Simulation summary

monoclinic ZnMg3SeTe3 in Cm by r2SCAN meta-GGA -> unit cell dimension a 14.67 Å, unit-cell parameter b 4.416 Å, length of lattice vector c 7.657 Å, density ρ 4.075 g/cm3, mean NN distance 2.637 Å, β (conventional cell) 99.71 degrees
rhombohedral Hf3Se5Te in R3 by rVV10 -> compression modulus 33 GPa
monoclinic NbLaSrBaO6 in Cm by r2SCAN+D3(BJ)-ATM -> ⟨ε_∞⟩ 4.404, n_avg (long-wavelength limit, mean over directions) 2.099
YSCl in Pmmn by r2SCAN+D3(BJ) -> computed E_gap 3.28 eV
monoclinic ZnHgMgSSe2 in Cc by PET-OMat-S+D3(BJ) (machine-learned potential) -> modulus of rigidity (Hill average) 17.92 GPa, aggregate Young's modulus Y (VRH) 48.52 GPa, maximum zone-centre phonon frequency ω_max of the modelled cell 350.6 cm-1, excess enthalpy over a mechanical mixture of Imm2 Mg2ZnSSe2 and Imm2 Hg2ZnSSe2 1.812 meV atom⁻¹, Poisson's ratio (Voigt–Reuss–Hill average) 0.354, longitudinal wave velocity of the polycrystalline aggregate 3.829 km s⁻¹
Mg3ZnO4 in P-6m2 by DFT (PBEsol) (remark: without LO-TO splitting) -> ω_max(Γ) 573 cm-1
tetragonal InCu5P in P4/mmm by r2SCAN+rVV10 -> V/N 13.5 A^3/atom
AgPbP in R3m by DFT (PBEsol) (remark: doubtful: the gap is so narrow that the bands may be inverted) -> reciprocal of the direction-averaged inverse hole effective mass 0.246 m0
rhombohedral Pb2TlKCl6 in R3, biaxially strained by +3% in the (10-10) plane, cell otherwise fixed by DFT-LDA -> computed minimum direct energy gap 3.281 eV
In2Al5As4P3 in R3m, -0.5% biaxial strain in the (0001) plane by HSE06 hybrid DFT -> computed minimum direct energy gap 1.954 eV
tetragonal PdW8 in I4/mmm by r2SCAN meta-GGA -> lowest Γ-point phonon frequency excluding acoustic modes (imaginary reported as negative) 78.54 cm-1
tetragonal InSr2 in I4/mmm by PET-MAD-S 1.6 (machine-learned potential) -> compression modulus 17 GPa